First-principles data

* β-Ga2O3 (C2/m), Al on Ga's site next to Zn on Ga's site, charge -1, on the Ga site with 6 O at 1.94 to 2.07 Å: DFT-r2SCAN Bader charge of O (one atom 1.2 Å from the defect's centre) -1.41 e, Bader charge of O (one atom 1.5 Å from the defect's centre) -1.39 e, Bader charge of O (one atom 2.4 Å from the defect's centre) -1.39 e, Bader charge of O (one atom 2.5 Å from the defect's centre, the lower in value of 2 sorts there) -1.39 e, Bader charge of O (one atom 2.5 Å from the defect's centre, the higher in value of 2 sorts there) -1.29 e, Bader charge of O (one atom 2.6 Å from the defect's centre) -1.30 e